Calculated properties

| Formula | Space group | System | Method | Remark | Result |
|---|---|---|---|---|---|
| IrNbPb | F-43m | - | PET-OMat-S (machine-learned potential) | - | ΔE_f -0.12 eV atom⁻¹ |
| HgK2Se4Sn | I-42m | at 2 GPa | GGA-PBEsol | - | total (electronic + ionic) dielectric constant 11.6 |
| AuPdSnZr | F-43m | - | HSE | - | stiffness matrix element C44 57.81 GPa; VRH Poisson's ratio 0.435 |
| Al4Mn | Im-3m | - | MVS | - | magnetic moment per atom 0.00 Bohr magnetons per atom |
| GePt2Zn2 | P-3m1 | - | r²SCAN | - | N(E) within ~0.2 eV of E_F 0.333 states/eV per atom; polarization-averaged intraband plasma energy 6.353 eV; Drude ħω_p (ab-plane component) 6.982 eV; ω_p ∥ c 4.858 eV; ρ × λ (directional average) 10.89 10⁻¹⁶ Ω m²; (ρλ)_ab 9.497 10⁻¹⁶ Ω m² |
| Ga3NPSb | P3m1 | - | r²SCAN | - | lattice parameter a 3.786 Å; lattice constant c 9.554 Å; density 5.264 g/cm^3; average nearest-neighbor distance ⟨d_NN⟩ 2.214 Å; minimum distance from Sb to its nearest neighbors 2.533 Å; longest Sb bond length in the first coordination shell 2.698 Å |
| Al2C2Nb3Zr | P3m1 | - | HISS | - | computed energy band gap 0.00 eV |
| BeZnS2 | P-4m2 | - | GGA-PBEsol | - | mean long-wavelength refractive index 2.395; Δn (n_e − n_o) 0.024 |
| LiZn2GaO4 | I-42m | - | TM | doubtful: it includes the strain energy of another functional's geometry | ΔE_f -1.74 eV atom⁻¹ |
| Cu2ZnZrSe4 | I-42m | +3% shear strain between [001] and [100] | GLLB-SC | - | computed energy band gap 1.93 eV |
| BrClCs2 | P4/mmm | - | r²SCAN | - | lowest optical phonon frequency at Γ (imaginary shown as negative) 27.04 cm^-1 |
| BeSeTe2Zn2 | Imm2 | - | r2SCAN-L | - | V/N 24.5 Å³ per atom |